DFT results

Q: What does r2SCAN with spin-orbit coupling give for SnTe (tin telluride) in P63/mmc, no. 194?
A: The E_inv (r2SCAN, negative for inverted bands) is -0.73 eV.

Q: What does r2SCAN with spin-orbit coupling give for CdTlAs in P4/nmm?
A: The E_inv (r2SCAN, negative for inverted bands) is 1.81 eV.

Q: What does r2SCAN with spin-orbit coupling give for Ba2Au2Te in R-3m, no. 166?
A: The E_inv (r2SCAN, negative for inverted bands) is 0.23 eV.

Q: What does r2SCAN with spin-orbit coupling give for CaAuN in F-43m, no. 216?
A: The E_inv (r2SCAN, negative for inverted bands) is -2.54 eV.